DFT results

| Crystal | Symmetry | System | Method | Remark | Result |
|---|---|---|---|---|---|
| In-Ga-Zn oxide (amorphous, 10:1:1 metal atomic ratio) | - | O atom (neighbours In at 2.08 Å (which has 6 O), In at 2.18 Å (6 O), In at 2.26 Å (6 O), In at 2.63 Å (5 O); 2.6 Å from the defect) at an O vacancy (charge 0; the missing O was bonded to 2 In and 1 Zn; nearest metals In at 1.7 Å, In at 1.9 Å, Zn at 2.1 Å, In at 3.4 Å and In at 3.5 Å), broadened by 1 eV, energy scale aligned to the experimental peak of ZnO | LAK with a full core hole on r²SCAN geometries | not checked against measurements; a learned potential made the glass; it may ionize in a larger cell | O K-edge XANES peak height (absolute cross section, peak 1 of 4) 1.11 Mb; maximum cross-section σ_max of O K-edge absorption peak 2 of 4 0.66 Mb; σ_abs at the 3rd of 4 O K-edge peaks 0.65 Mb; photoabsorption cross-section σ at O K-edge peak 4 of 4 0.45 Mb |
| W | Im3̄m | self-supporting film (orientation (110), thickness 1.35 nm), thickness 6 ML, temperature 300 K, current direction [001] | DFT-r2SCAN | not checked against measurements | Sharvin conductance per unit width 19.1 G₀/nm; ballistic conductance per unit cross-sectional area 1.10 ×10¹⁵ S/m²; ballistic conductance per unit area relative to bulk 1.26; conductivity normalised by its bulk value at the same constant τ 1.11 |
| bare RuAl(110) | - | surface Al atom (bonded to 6 Ru and 3 Al, and to 2 C and Ru of the adsorbate; 0.1 Å below the adsorbate-free surface's top heavy atom) beside intact adsorbed tricarbonyl(1,3-cyclohexadiene)ruthenium, coverage 1.00 per nm² | r²SCAN+rVV10 | - | length of the shortest aluminum–ruthenium bond 2.47 Å; maximum bond distance r_max(Al–Ru) 2.64 Å; shortest Al–Al bond 2.89 Å; longest Al-Al bond distance 2.93 Å; shortest Al(surface)–C(adsorbate) bond length 2.25 Å; distance from Al to its farthest bonded C neighbour in the adsorbate 2.30 Å |
| InGaZnO₄ in the amorphous state | - | Zn atom (neighbours O at 1.94, 1.96 and 2.08 Å; H at 1.58 Å; nearest metal Zn at 3.02 Å; 1.58 Å from the defect) at interstitial H (charge -1; as H on metal; nearest metals Zn at 1.6 Å, Zn at 1.7 Å, Zn at 3.0 Å, Ga at 3.1 Å and Zn at 3.2 Å) | LAK ΔSCF on r²SCAN geometries | not checked against measurements; a learned potential made the glass; usually not the lowest form at this charge; without the cell's charged background, about 0.2 eV higher per unit of positive charge | Zn 2p core-level binding energy shift relative to the Zn average in the defect-free film -0.30 eV |
| process Hf(NH₂)I₂(a) → Hf(HI)(NH)I(a) at the Hf/N-terminated HfN(100) surface | - | - | harmonic transition-state theory on optB88-vdW//rev-vdW-DF2 | the same calculation in rev-vdW-DF2 missed its lab check on barriers; the program warned about an electronic state | log10 of the forward rate coefficient in s⁻¹ at 200 °C -9.0; log10 of the forward rate coefficient in s⁻¹ at 300 °C -5.0; log10 of the forward rate coefficient in s⁻¹ at 400 °C -2.2; log₁₀ of the backward rate constant kb (s⁻¹) at 300 °C 11.3 |
| interstitial H in a non-crystalline In-Ga-Zn mixed oxide (In:Ga:Zn = 2:2:1 by moles of metal) | - | mean over samples | DFT-HSE06 | a learned potential made the glass; the activation energy is too high, to judge by measurements | Em (long-range, from the deepest site), q = +1 1.36 eV |
| wurtzite GaN | P63mc | Fe on Ga's site next to a vacancy of N, charge +2, spin 2, about Cs symmetry, nucleus: Ga with 4 N at 1.94 to 1.96 Å, 3.2 Å from the atom with the most spin, mean of 2 alike | r²SCAN on HSE06 geometries | the isotropic part lacks core polarization; in a test radical the isotropic part was over 25% off the all-electron value | ⁶⁹Ga isotropic hyperfine coupling 14.0 MHz; Ga-69 dipolar hyperfine constant A_dip (A∥ = A_iso + 2A_dip) 1.48 MHz |
| amorphous SiO₂ with 4.1×10¹⁴ OH/cm² | - | MoF6 adsorbed on a full inhibitor layer of butylphosphonic acid (bound by BuPO3H2 + OH* → PC4H10O3* + H2O; 3.4 per nm²), 1.45 nm² supercell | transition-state theory on optB88-vdW//r²SCAN+rVV10 | not checked against measurements; one patch of a glass that a learned potential made; the slab has a lower form; with estimated vibrations | molecular desorption activation energy from the local Arrhenius slope at 400 °C 0.73 eV; log10[k_des,mol (s⁻¹)] at 250 °C 9.1; log10[k_des,mol (s⁻¹)] at 400 °C 10.7; log10[k_des,mol (s⁻¹)] at 550 °C 11.7 |
| amorphous SiO2 on β-Ga2O3(010) | - | model's 56 O atoms bonded to three Ga in the β-Ga2O3 in a stack | PBEsol on HSE06 geometries | atoms' shifts narrowly missed their lab check; one small model of the interface | mean initial-state O 1s binding-energy shift (relative to the mean line inside the β-Ga2O3) -0.14 eV; lowest initial-state O 1s binding-energy shift (relative to the mean line inside the β-Ga2O3) -0.98 eV; highest initial-state O 1s binding-energy shift (relative to the mean line inside the β-Ga2O3) 0.58 eV |
| periclase (MgO) | - | interstitial palladium (Pdᵢ) | DFT-HSE06 | a lower state may be missing; this method missed its lab check on levels | spectral width of the emission at room temperature (e⁻ capture, initial q = +1) 0.75 eV |
| F-atom loss on electron ionization of gaseous SbFBr (products: SbBr⁺ + F + 2 e⁻) | - | - | B2GP-PLYP-D3(BJ)//ωB97X-D3(BJ) | not checked against measurements | Eth (thermochemical, 0 K) 12.46 eV |
| monoclinic ZrO₂ | P2₁/c | hydrogen–fluorine complex (Hᵢ–Fᵢ), charge -1, spin 1/2, about C1 symmetry, nucleus: H with 1 O at 0.97 Å and 1 Zr at 2.43 Å, part of the defect, 2.43 Å from the atom with the most spin | r²SCAN on HSE06 geometries | this charge is never the stable one | isotropic component of the ¹H hyperfine tensor 10.3 MHz; axial component b of the ¹H hyperfine tensor (with A∥ = a + 2b) 1.99 MHz; atomic spin population (Voronoi partitioning) 0.012 electrons |